compound & symmetry & functional & result \\
\hline
GeHNa & No. 11 & r²SCAN shifted to the HSE06 gap & index of refraction at 8° to the a-axis for a wavelength of 589 nm 2.63; index of refraction at 589 nm almost perpendicular to the ab-plane 3.05; n_b(589 nm) 4.49 \\
K2CeUO6 & Fm-3m & DFT-r2SCAN & number of 3p electrons per potassium atom in filled states 6.0; centre of gravity of the occupied K 3p states with respect to the top of the valence band -11.91 eV; number of 5d electrons per cerium atom in filled states 1.4; centre of gravity of the occupied Ce 5d states with respect to the top of the valence band -2.55 eV; number of 4f electrons per cerium atom in filled states 0.9; centre of gravity of the occupied Ce 4f states with respect to the top of the valence band -1.18 eV \\
Ga(SO4)F & P-1 & DFT-HSE06 & calculated bandgap energy 6.6 eV \\
AgLa4SSe2 & No. 10 & r²SCAN+rVV10 & L* (CIELAB colour) 58; a* value 31; CIELAB b* (+ yellow, − blue) 2; C* (CIELAB color) 31 \\
NpO8P2Rb3 & No. 12 & DFT-r2SCAN & 300 K effective density of valence-band states N_V 9.8e+20 per cm³; spacing between the uppermost valence band and the next one of like spin 0.00 eV \\
Hf2TiAuC & P4/mmm & DFT-r2SCAN & average Bader charge of Hf 1.70 e; average Bader charge of Ti 1.43 e; average Bader charge of Au -2.44 e; average Bader charge of C -2.38 e \\
CuPt5Sc4 & No. 123 & DFT-r2SCAN & plasma frequency 5.52 eV; v_F,rms 7.44 ×10⁵ m/s; bulk resistivity × electron mean free path 12.3 ×10⁻¹⁶ Ω m²; ω_p,min 3.14 eV; ħω_p (max) 6.39 eV; ρλ product along the best axis 9.28 ×10⁻¹⁶ Ω m² \\
C2MoTi & No. 166 & DFT-r2SCAN & atomic volume 10 A^3/atom \\
Bi3OTe3 & No. 176 & r²SCAN+rVV10 & shortest Bi–O bond length 2.22 Å; shortest Bi–Te bond length 3.04 Å \\
C13H10BrF3N2O2 & No. 2 & r²SCAN+rVV10 & E_hull 284 meV per atom; E_coh 5.00 eV atom⁻¹; density 1.90 g/cm3 \\
IrLiPbZr & No. 216 & DFT-HSE06 & calculated smallest valence-to-conduction band separation at the same k-point 2.37 eV; calculated band gap in the presence of spin-orbit coupling 1.82 eV; calculated smallest direct gap including spin–orbit coupling (SOC) 2.28 eV \\
La2O5Se2Zr2 & No. 139 & DFT-r2SCAN & average Bader charge of La 1.98 e; average Bader charge of Zr 2.63 e; average Bader charge of O -1.35 e; average Bader charge of Se -1.23 e \\